First-principles data

Cr4RuIr3 intermetallic [I4/mmm, No. 139] / r2SCAN / Vzz at the Ru nucleus: 2.02 ×10²¹ V/m²
Ba3AuAs (barium gold arsenide) [C2/m, No. 12] / r²SCAN+rVV10 / Vzz at the Au nucleus: 13.0 ×10²¹ V/m² / asymmetry parameter of the electric field gradient at Au: 0.01 / magnitude of e²qQ/h at the Au site: 171 MHz / highest NQR transition frequency for Au: 85.7 MHz / Vzz at the As nucleus: -1.98 ×10²¹ V/m² / asymmetry parameter of the electric field gradient at As: 0.58
Y6AuP2Se3 [C2/m] / r2SCAN / Vzz at the Au nucleus: 16.7 ×10²¹ V/m² / asymmetry parameter of the electric field gradient at Au: 0.73 / magnitude of e²qQ/h at the Au site: 221 MHz / highest NQR transition frequency for Au: 120 MHz
LaAuZn intermetallic [P63/mmc, No. 194] / r2SCAN / Vzz at the Au nucleus: 40.3 ×10²¹ V/m² / asymmetry parameter of the electric field gradient at Au: 0.00
NaIr4P12 (sodium iridium phosphide) [Im-3, No. 204] / r2SCAN / Vzz at the Ir nucleus: -2.66 ×10²¹ V/m² / asymmetry parameter of the electric field gradient at Ir: 0.00 / magnitude of e²qQ/h at the Ir site: 52.5 MHz / highest NQR transition frequency for Ir: 26.3 MHz
Sc5Mg4Au intermetallic [P4/mmm, No. 123] / r2SCAN / Vzz at the Au nucleus: -14.1 ×10²¹ V/m² / asymmetry parameter of the electric field gradient at Au: 0.00 / magnitude of e²qQ/h at the Au site: 187 MHz / highest NQR transition frequency for Au: 93.4 MHz
Cs2HgBe2I6 (cesium mercury beryllium iodide) [P-1, No. 2] / r²SCAN+rVV10 / Vzz at the Hg nucleus: -6.84 ×10²¹ V/m² / asymmetry parameter of the electric field gradient at Hg: 0.57
WIr2Pt intermetallic [Ama2, No. 40] / r2SCAN / Vzz at the Pt nucleus: 2.76 ×10²¹ V/m² / asymmetry parameter of the electric field gradient at Pt: 0.16
La11Pt4Ga9 intermetallic [Cmmm, No. 65] / r2SCAN / Vzz at the Pt nucleus: 42.4 ×10²¹ V/m² / asymmetry parameter of the electric field gradient at Pt: 0.52
Y3Mg3NiPt2 intermetallic [P-62m, No. 189] / r2SCAN / Vzz at the Pt nucleus: 16.7 ×10²¹ V/m² / asymmetry parameter of the electric field gradient at Pt: 0.00
VPdPt2 [P4/mmm] / r2SCAN / Vzz at the Pt nucleus: -6.91 ×10²¹ V/m² / asymmetry parameter of the electric field gradient at Pt: 0.33
TiMn3Ir2Al2 intermetallic [P-4m2, No. 115] / r2SCAN / Vzz at the Ir nucleus: 7.81 ×10²¹ V/m² / asymmetry parameter of the electric field gradient at Ir: 0.01